First-principles data

* reduced-density amorphous SiO2, reaction Si-O + H2O → Si-OH + H-O of one molecule with one Si-O bond, at one 1.63 Å bond picked for a low transition state and for a low product, with the attacked Si bonded to 4 O, and the leaving O to 2 Si at an angle of 160° to the bond: rev-vdW-DF2 on r2SCAN+rVV10 geometries (remark: barely checked against measurements; the glass is a bond-switching model; probably about 0.2 eV too low, to judge by coupled cluster on molecules) E_TS (vs. free gas + empty glass) 0.49 eV, activation energy relative to the molecule's lowest-energy state next to the bond 0.99 eV